DFT results

At the DFT (r2SCAN) level, In12C2P3N in P1, #1 (-1.2% biaxial strain in the (001) plane) shows a maximum first-shell bond length around nitrogen of 2.574 Å and an out-of-plane strain normal to (001) of 1.352 %.
At the DFT (r2SCAN) level, strontium nitride in C2/m, #12 (+3% uniaxial strain along [100]) shows a maximum first-shell bond length around nitrogen of 3.013 Å and a mean lateral strain ε_lat of -1.077 %.
According to HSE06+D3, C12H8N2O4 in P-1, #2 (at 4 GPa) has a maximum first-shell bond length around nitrogen of 1.336 Å and a volumetric change of -14.80 %.
According to r2SCAN+D3(BJ), C28H12F4N4O2S2 in P-1, #2 (at 4 GPa) has a maximum first-shell bond length around nitrogen of 1.156 Å and a volumetric change of -15.01 %.
According to r2SCAN+D3(BJ), C10H8BrN3O2 in P2_1/m, #11 (-2% biaxial strain in the (001) plane) has a maximum first-shell bond length around nitrogen of 1.432 Å.
At the HSE06+D3 level, CBrN in Pmmn, #59 (+0.8% biaxial strain in the (010) plane) shows a maximum first-shell bond length around nitrogen of 1.157 Å and an out-of-plane strain normal to (010) of -0.774 %.
According to hybrid DFT (HSE06), Si2CN4 in Aea2 has a maximum first-shell bond length around nitrogen of 1.729 Å.
According to HSE06+D3, C16H8N2 in P-1, #2 (at 2 GPa) has a maximum first-shell bond length around nitrogen of 1.156 Å and a volumetric change of -11.78 %.
According to hybrid DFT (HSE06), MgScNO in Pbcm, #57 (at 6 GPa) has a maximum first-shell bond length around nitrogen of 2.173 Å and a volumetric change of -3.650 %.
At the r2SCAN+rVV10 level, C18H4I4N4S4 in P-1, #2 shows a maximum first-shell bond length around nitrogen of 1.366 Å.
According to DFT (r2SCAN), V3WCN2 in Imm2, #44 (-1.2% biaxial strain in the (010) plane) has a maximum first-shell bond length around nitrogen of 2.088 Å and an out-of-plane strain normal to (010) of 0.441 %.
According to HSE06+D3, C14H18Ag2Cl4N2 in C2/m, #12 (+3% biaxial strain in the (001) plane) has a maximum first-shell bond length around nitrogen of 1.347 Å and an out-of-plane strain normal to (001) of -1.199 %.